Calculated properties

Q: What does B3LYP-D4/C-PCM with no outer waters give for aqueous [Y(HO2)2(H2O)5]⁺ (distorted tricapped trigonal prismatic, singlet, ligand bound by 2 O and 2 OH, protonated at coordinated O ×2; ligand, in any protonation state: peroxide)?
A: The shortest Y–O(ligand) bond length is 2.247 Å, the longest bond length from Y to the ligand's O is 2.304 Å, the shortest bond length from Y to the ligand's OH is 2.404 Å, the longest bond length from Y to the ligand's OH is 2.428 Å, the shortest yttrium–water bond length is 2.418 Å and the maximum Y–O distance to coordinated water is 2.588 Å.